DFT results

Crystal  Symmetry  Method  Result
V2Fe3  I4/mmm  r2SCAN  interband ε2 at 0.5 eV 42; interband ε2 at 0.75 eV 39; interband ε2 at 1 eV 38; interband ε2 at 1.25 eV 31; interband ε2 at 1.5 eV 24; interband ε2 at 2 eV 19
La2RuZn6  #12  r2SCAN  interband ε2 at 0.5 eV 56; interband ε2 at 0.75 eV 51; interband ε2 at 1 eV 40; interband ε2 at 1.25 eV 36; interband ε2 at 1.5 eV 32; interband ε2 at 2 eV 21
HfSe  #109  r2SCAN  interband ε2 at 3 eV 13; interband ε2 at 5 eV 9.0
CeYS2F2  #99  r2SCAN  interband ε2 at 0.5 eV 1.1; interband ε2 at 0.75 eV 0.56; interband ε2 at 1 eV 0.48; interband ε2 at 1.25 eV 0.28; interband ε2 at 1.5 eV 0.19; interband ε2 at 2 eV 0.18
MgAgInSn  #8  r2SCAN  interband ε2 at 3 eV 15; interband ε2 at 5 eV 2.7
Ag2GaTeSe4  P1  r2SCAN+rVV10  interband ε2 at 3 eV 11; interband ε2 at 5 eV 6.5
Ca2MgPd2Ga5  P4/mbm  r2SCAN  interband ε2 at 3 eV 8.9; interband ε2 at 5 eV 6.1
Ca6Au5Ga  #71  r2SCAN  interband ε2 at 3 eV 6.7; interband ε2 at 5 eV 4.8
Ca2Ir4GaP3  #115  r2SCAN  interband ε2 at 0.5 eV 44; interband ε2 at 0.75 eV 47; interband ε2 at 1 eV 38; interband ε2 at 1.25 eV 34; interband ε2 at 1.5 eV 25; interband ε2 at 2 eV 16
La10Ga3Bi3  #189  r2SCAN  interband ε2 at 3 eV 9.7; interband ε2 at 5 eV 7.8
Sc5Ga3  #193  r2SCAN  interband ε2 at 0.5 eV 63; interband ε2 at 0.75 eV 38; interband ε2 at 1 eV 28; interband ε2 at 1.25 eV 26; interband ε2 at 1.5 eV 24; interband ε2 at 2 eV 15
Ca3Au7Si2  #10  r2SCAN  interband ε2 at 0.5 eV 38; interband ε2 at 0.75 eV 25; interband ε2 at 1 eV 22; interband ε2 at 1.25 eV 20; interband ε2 at 1.5 eV 20; interband ε2 at 2 eV 17